First-principles data

formula, system, functional, remark, core-electron binding energy shift ΔCEBE of Ga 2p from the Ga mean in the defect-free film [eV]
"In-Ga-Zn oxide (amorphous, 2:3:1 metal atomic ratio)", "Ga atom (with a share of the trapped electrons; neighbours O at 1.86, 1.90 and 1.96 Å; nearest metal In at 2.72 Å; 3.88 Å from the defect) at interstitial H (charge -1; as a hydroxyl; nearest metals Zn at 2.4 Å, In at 2.5 Å, In at 2.5 Å, In at 2.6 Å and In at 2.9 Å)", HSE06 ΔSCF on r²SCAN geometries, "not checked against measurements; a learned potential made the glass; metals trap two of the electrons, and in HSE06 such forms are almost never as stable as charge +1; includes a lasting rearrangement of the glass; without the cell's charged background, about 0.2 eV higher per unit of positive charge", -0.88